DFT results

When the SrFCl(11-20) surface (P63/mmc, hexagonal) (6.2 Å thick film) is calculated with HSE06@PBE, the computed bandgap is 6.17 eV. We ran PBE+D3(BJ) on Si2N2O (Cmc21) and found that its computed bandgap is 5.32 eV. We ran HSE06 on the rock-salt rubidium chloride(001) surface (13.1 Å thick film) and found that its computed bandgap is 5.99 eV. In the lab, bulk RbCl (rocksalt, Fm-3m) shows a band gap of 8.2 eV (80 K, direct, Γ15(3/2)-Γ1 interband threshold, optical absorption). We ran GLLB-SC on a 2D form of SnPtSSe3 (C2/m, monoclinic) (2 monolayers) and found that its computed bandgap is 0.95 eV. When chalcopyrite cadmium silicon arsenide is calculated with HSE06@PBE, the computed bandgap is 1.29 eV. Experimentally, it has a band gap of 1.55 eV (chalcopyrite, 298 K, direct). When Sn2P2IBr (Cm, monoclinic) is calculated with PBE0@PBE, the computed bandgap is 1.55 eV. When BaSrHf2O6 (P4/mmm, tetragonal) is calculated with r2SCAN, the computed bandgap is 4.24 eV. When the (11-20) surface of Hg2Zn3S4Se (R3m) (7.9 Å film) is calculated with PBEsol, the computed bandgap is 1.43 eV. When the Pb2STe(11-20) surface (R-3m, rhombohedral) (6.5 Å thick film) is calculated with PBEsol, the computed bandgap is 0.00 eV. When Mo6CoNiB6 (C2/m) is calculated with PW91, the computed bandgap is 0.00 eV. We ran WC on In2AlGaO6 (R3) and found that its computed bandgap is 1.78 eV. We ran PBEsol on a 2D form of BiTaSe4 and found that its computed bandgap is 0.00 eV. When the (100) surface of SiSn (Imm2) (8.4 Å film, hydrogen-capped) is calculated with LDA, the computed bandgap is 1.16 eV. When the (11-20) surface of Hg2SSe (P3m1) (6.4 Å film) is calculated with PBE, the computed bandgap is 1.24 eV. We ran GLLB-SC on a 2D form of hafnium disulfide (HfS2) and found that its computed bandgap is 2.26 eV. When the (11-20) surface of Mg2Zn2S3Se (P3m1) (3.9 Å film) is calculated with r2SCANh, the computed bandgap is 4.20 eV.